{"formula": "Sb2Te3", "sg": "No. 166", "case": "tetradymite structure, uniaxial tensile stress along [2-1-10]", "xc": "r²SCAN+rVV10", "remark": "not checked against measurements; in r2SCAN+rVV10 an instability sets in before the peak", "engineering tensile strain at peak stress [%]": 24.2}
{"formula": "aqueous reaction CH3C(O)OOH + H12Si6 (SMILES [SiH2]1[SiH2][SiH2][SiH2][SiH2][SiH2]1) → CH3COOH + H12OSi6 (SMILES O1[SiH2][SiH2][SiH2][SiH2][SiH2][SiH2]1)", "case": "1 M in pure H2O, no dissociation, no explicit solvent waters", "xc": "ωB97M-V/C-PCM//B3LYP-D4", "remark": "checked against only a few measurements", "Gibbs free energy change for the reaction at 25 °C [kJ mol⁻¹]": -480.5}
{"formula": "bare (-111) surface of monoclinic ZrO2", "case": "reaction GaMe3 → GaMe2* + Me* (dissociative adsorption), calculated in a cell of 1.33 square nanometers", "xc": "rev-vdW-DF2//r²SCAN+rVV10", "remark": "r2SCAN+rVV10 missed its lab check on barriers; the saddle may be that of another motion", "intrinsic activation energy (adsorbed state to transition state) [eV]": 0.45, "saddle-point energy relative to the reactant asymptote [eV]": -0.78, "E_a (reverse) [eV]": 0.09, "overall ΔE‡ (greatest rise from any state to any that follows it) [eV]": 0.45}
{"formula": "amorphous In-Ga-Zn-O (In:Ga:Zn = 5:1:3)", "case": "O atom (bonded to 2 In and 2 Zn; 3.54 Å from the defect) at interstitial H (charge +1; as a hydroxyl; nearest metals Zn at 2.4 Å, Ga at 2.4 Å, In at 2.4 Å, In at 2.5 Å and Zn at 2.6 Å)", "xc": "r²SCAN", "remark": "such values missed their lab check; a learned potential made the glass", "¹⁷O quadrupole coupling constant (C_Q) [MHz]": 1.97, "quadrupolar asymmetry": 0.88}